First-principles data

Task: estimate the PET-MAD, in a cluster expansion on structures that the potential relaxed and DFT didn't result for rhombohedral ordered ScSb0.5As0.5 (R-3m) (pair: As Sb).
Answer: disordering temperature by a learned potential's cluster expansion 300 K, temperature of full disorder by a learned potential's cluster expansion 330 K, share of antisites at 1000 K by a learned potential's cluster expansion 50 % and ordering energy by a learned potential's cluster expansion 11 meV per atom

Q: What does PET-MAD, in a cluster expansion on structures that the potential relaxed and DFT didn't give for Zr2TiB6 (P6/mmm) (pair: Ti Zr) (remark: for two elements that lie mostly apart)?
A: The disordering temperature by a learned potential's cluster expansion is 1160 K and the temperature of full disorder by a learned potential's cluster expansion is 1200 K.

Task: estimate the PET-MAD, in a cluster expansion on structures that the potential relaxed and DFT didn't result for monoclinic InYCaSrTe4 (P2/m) (pair: Ca Sr).
Answer: disordering temperature by a learned potential's cluster expansion 200 K, temperature of full disorder by a learned potential's cluster expansion 210 K, share of antisites at 1000 K by a learned potential's cluster expansion 50 % and ordering energy by a learned potential's cluster expansion 3 meV per atom

Task: estimate the PET-MAD, in a cluster expansion on structures that the potential relaxed and DFT didn't result for monoclinic Sn2PbGeTe4 (Cm) (pair: Pb Sn).
Answer: disordering temperature by a learned potential's cluster expansion 60 K, temperature of full disorder by a learned potential's cluster expansion 410 K, share of antisites at 1000 K by a learned potential's cluster expansion 64 % and ordering energy by a learned potential's cluster expansion 1 meV per atom

Q: What does PET-MAD, in a cluster expansion on structures that the potential relaxed and DFT didn't give for trigonal Sn18Al14La6Ge2Sb19 (P-3m1) (pair: Ge Sn)?
A: The disordering temperature by a learned potential's cluster expansion is 280 K, the temperature of full disorder by a learned potential's cluster expansion is 1220 K, the share of antisites at 1000 K by a learned potential's cluster expansion is 78.4 % and the ordering energy by a learned potential's cluster expansion is 3 meV per atom.